Within GGA-PBEsol, neutral Ga on the P site (next to 2 Al and 2 Ga) in Ga₅Al₃P₂As₆ (Pm, #6) (32-atom cell, from the pure elements) (remark: doubtful) is found to have an E_f of 2.5 eV. Al replacing Ge (site 9 of 11) in SnGe₁₁ (P1, #1) (1 in 33) was studied in r2SCAN meta-GGA, where its a equals 4.061 Å, its lattice parameter b equals 8.145 Å, its lattice constant c equals 9.118 Å, its average distance from the dopant site to its 4 nearest neighbors equals 2.482 Å and its relative change in mean atomic volume equals 0.124 %. Within HSE06 hybrid DFT, Te substituting for Hg in beta-HgS (F-43m) (1 in 16) is found to have a calculated energy of the lowest unoccupied state relative to the highest occupied state of 0.439 eV. Within GGA-PBEsol, CdZn₂S₂Se (P6₃mc, #186) is found to have an enthalpy of formation of -0.7 eV/atom. Pt substituting for Si in orthorhombic SiSe2 (Ibam) (1 in 12) was studied in r²SCAN+D3(BJ), where its substitutional energy equals 2.4 eV. Within r2SCAN meta-GGA, Ca₃YZr₂N₆ (C2/m, #12) is found to have a density of states within about 0.4 eV of the Fermi energy of 0.572 states/eV per atom. Within r²SCAN+rVV10+SOC, Ge replacing Ga in LaRhGa (P4/nmm, #129) (1 in 8) is found to have a density of states within about 0.4 eV of the Fermi energy of 0.645 states/eV per atom. Within AM05, a neutral Al vacancy (site 2 of 5) in Mo₂CoAl₉ (P1, #1) (36-atom cell, from the pure elements) (remark: doubtful: it includes the strain energy of another functional's geometry) is found to have an E_f of 2.1 eV. A neutral Ti vacancy (site 1 of 2) in Ti₅TaIr₂ (P4̄m2, #115) (32-atom cell, from the pure elements) was studied in HSE06 hybrid DFT (remark: doubtful: it includes the strain energy of another functional's geometry), where its E_f equals 3.1 eV. the Mg₅Ag₄Cu (110) surface (P4/mmm, #123) (9.1 Å film) was studied in HSE12s, where its density of states within about 0.2 eV of the Fermi energy equals 0.340 states/eV per atom. Within r2SCAN meta-GGA, Ca replacing Y in Sr₃YRhO₆ (R3̄c, #167) (1 in 4) is found to have a net magnetic moment of the simulation cell (spin only) of 1 Bohr magnetons and a max. atomic spin moment ms of 0.218 Bohr magnetons. Within HISS, the (100) surface of Rb3Mn2Br7 (I4/mmm) (7.9 Å film) (remark: not the ground state) is found to have a magnetic moment per atom of 0.8 Bohr magnetons per atom.